a tetragonal Ta₂Si(101)/cubic MgO(100) Schottky contact was studied in r²SCAN+rVV10 with HSE06 band edges (remark: this method failed a lab check: a barrier's change between two metals on one substrate), where its electron barrier equals 2.32 eV and its hole barrier equals 4.37 eV.
Within r²SCAN+rVV10 with HSE06 band edges, a cubic Cu(100)/tetragonal ZrO₂(001) Schottky contact (remark: this method failed a lab check: a barrier's change between two metals on one substrate) is found to have an electron barrier of 1.09 eV and a hole barrier of 4.60 eV. As measured, Cu on ZrO2 has a Schottky barrier for electrons of 3.25 eV (ALD film on (100) Si, internal photoemission).
I4/m Ti5Te4(100) on R-3m Ba3As2O8(0001) was studied in r²SCAN+rVV10 with HSE06 band edges (remark: this method failed a lab check: a barrier's change between two metals on one substrate), where its electron barrier equals 3.76 eV and its hole barrier equals 2.51 eV.
the tetragonal zirconia-structured HfO₂(101)/Hf(0001) interface was studied in r²SCAN+rVV10 with HSE06 band edges, where its electron barrier equals 1.38 eV. Measurements on Hf on HfO2 find a Schottky barrier for electrons of 2.15 eV (passive or anodic film on its parent metal, in electrolyte, internal photoemission).
Pt(001) on Al2O3(01−12) (corundum structure) was studied in r²SCAN+rVV10 with HSE06 band edges, where its electron barrier equals 4.65 eV.
Within r²SCAN+rVV10 with HSE06 band edges, a cubic ScNi₂(100)/hexagonal AlN(10-10) Schottky contact (remark: this method failed a lab check: a barrier's change between two metals on one substrate) is found to have an electron barrier of 2.62 eV and a hole barrier of 3.03 eV.
Within r²SCAN with HSE06 band edges, Y₃Si₅ on top of SiGe(110) is found to have an electron barrier of 0.854 eV and a hole barrier of 0.181 eV.
Within r²SCAN+rVV10 with HSE06 band edges, a cubic TiW(100) [bcc (100)]/tetragonal MgTa₂O₆(100) Schottky contact (remark: this method failed a lab check: a barrier's change between two metals on one substrate) is found to have an electron barrier of 0.574 eV and a hole barrier of 3.87 eV.
Within r²SCAN+rVV10 with HSE06 band edges, monolayer HfS2 on Sn(101) (remark: this method failed a lab check: a barrier's change between two contacts, against spectra) is found to have an electron barrier of 0.294 eV and a hole barrier of 1.76 eV.
a TaN(10-10) (P-6m2)/cubic ZnSe(110) Schottky contact was studied in r²SCAN+rVV10 with HSE06 band edges (remark: this method failed a lab check: a barrier's change between two metals on one substrate), where its electron barrier equals 1.83 eV and its hole barrier equals 0.516 eV.
Within r²SCAN+rVV10 with HSE06 band edges, a trigonal TiTe₂(0001)/cubic ZnS(111)A Schottky contact (remark: this method failed a lab check: a barrier's change between two metals on one substrate) is found to have an electron barrier of 2.85 eV and a hole barrier of 0.558 eV.
Within r²SCAN+rVV10 with HSE06 band edges, a cubic ScS(100)/cubic Si(100) Schottky contact (remark: this method failed a lab check: a barrier's change between two metals on one substrate) is found to have an electron barrier of 0.467 eV and a hole barrier of 0.649 eV.
a W(110) (Im-3m)/orthorhombic Ca₂Al₂O₅(010) Schottky contact was studied in r²SCAN+rVV10 with HSE06 band edges (remark: this method failed a lab check: a barrier's change between two metals on one substrate), where its electron barrier equals 1.53 eV and its hole barrier equals 3.76 eV.
V₃Si on top of BeTe(001) was studied in r²SCAN with HSE06 band edges (remark: this method failed a lab check: a barrier's change between two contacts on one III–V crystal; this method failed a lab check: a barrier's change between two nitrides or other such compounds on Si or Ge), where its electron barrier equals 1.74 eV and its hole barrier equals 0.672 eV.
Within r²SCAN+rVV10 with HSE06 band edges, monolayer MoTe2 on Pt(110) (remark: this method failed a lab check: a barrier's change between two contacts, against spectra) is found to have an electron barrier of 0.820 eV and a hole barrier of 0.555 eV.
a tetragonal In(110)/hexagonal GaN(11-20) Schottky contact, lattice match 2 was studied in r²SCAN+rVV10 with HSE06 band edges (remark: this method failed a lab check: a barrier's change between two metals on one substrate), where its electron barrier equals 0.970 eV and its hole barrier equals 2.23 eV.